Task: estimate the harmonic transition-state theory on r2SCAN+rVV10//rev-vdW-DF2 result for H₂* dissociation to 2 H* on Mo(110) pre-covered with 10.7 H atoms/nm² (A = 1.12 nm²) (remark: the same calculation in rev-vdW-DF2 missed its lab check on clean surfaces' barriers).
Answer: log10 of the reverse rate coefficient in s⁻¹ per surface site at 300 °C, for unit coverages of the reacting species 3.3 and log10(reaction probability per collision from the gas) at 300 °C, site blocking by the layer ignored -0.1